DFT results

Crystal & Case & Theory & Remark & ¹¹⁵In NMR quadrupolar coupling parameter C_Q [MHz] \\
\hline
amorphous indium gallium zinc oxide with an atomic ratio of In:Ga:Zn = 1:4:1 & In atom (bonded to 5 O; to 6 O without the defect; 3.17 Å from the defect) at interstitial H (charge -1; as a hydroxyl; nearest metals Ga at 2.6 Å, In at 2.7 Å, In at 2.8 Å, In at 2.9 Å and Zn at 2.9 Å) & LAK on r²SCAN geometries & such values missed their lab check, which had only other elements; a learned potential made the glass; metals trap two of the electrons, and in HSE06 such forms are almost never as stable as charge +1; includes a lasting rearrangement of the glass & -143 \\
a-InGaZnO$_4$ & In atom (bonded to 6 O at 2.12 to 2.35 Å), quenched, defect-free, sample ID 7 & HSE06 on r²SCAN geometries & such values missed their lab check, which had only other elements; a learned potential made the glass & 214 \\